First-principles data

A neutral vacant Hg site in CsRbHgSn (Amm2) (32-atom simulation cell, with respect to the elemental phases) was studied in r2SCAN+D3(BJ) (remark: doubtful: it includes the strain energy of another functional's geometry), where its formation enthalpy equals 1.40 eV.

Within r2SCAN meta-GGA, CaCuBi (P-62m) is found to have a computed band gap of 0.00 eV.

Cl substituting for Po in Fr5CuO2Po (P4/mmm) (1 out of 4) was studied in r2SCAN meta-GGA, where its substitution energy E_sub equals -0.54 eV.

HfFeIrGa (F-43m) was studied in PET-OMat-S (machine-learned potential), where its lowest zone-centre optic mode frequency (negative when imaginary) equals 169.2 cm⁻¹.

Within DFT-LDA, the (11-20) Pb3SnS3Se surface (R3m) (thickness t = 10.4 Å) (remark: doubtful: the cell's symmetry or starting geometry may have kept it from a lower structure) is found to have a conduction band minimum below the vacuum level of 4.05 eV.

As substituting for Se (site 2 of 3) in NiV2Se6 (C2/m) (1 out of 18) was studied in rVV10, where its substitution energy E_sub equals 0.97 eV.

the (001) NbW6Mo5 surface (Immm) (thickness t = 13.4 Å) was studied in HSE06 hybrid DFT, where its computed band gap equals 0.00 eV.

Ni substituting for Si (4-fold site) in Pt2Si3 (P63/mmc) (1 in 18) was studied in MACE-MPA-0 (machine-learned potential), where its substitution energy E_sub equals 0.19 eV.

the (001) VCoAs surface (Pnma) (thickness t = 13.7 Å) was studied in DFT-LDA, where its density of states within about 0.2 eV of the Fermi energy equals 1.065 states/eV per atom, its spin polarization near the Fermi level equals -10.55 % and its maximum local spin moment equals 0.702 μ_B.

Within M06, Zn3STeSe (Cc) is found to have a computed band gap of 2.73 eV.

Within r2SCAN meta-GGA, Mo substituting for In in InSb (P3m1) (1 in 18) (remark: doubtful: the moment doesn't fit the electron count, so bands are partly filled on this k-mesh) is found to have a total spin moment m_s of the cell of 2.753 μ_B and a maximum local spin moment of 2.255 μ_B.

A neutral H interstitial in Pt4Si (P4/nmm) (40-atom cell) was studied in r2SCAN+rVV10, where its density of states within about 0.4 eV of the Fermi energy equals 0.529 states/eV per atom.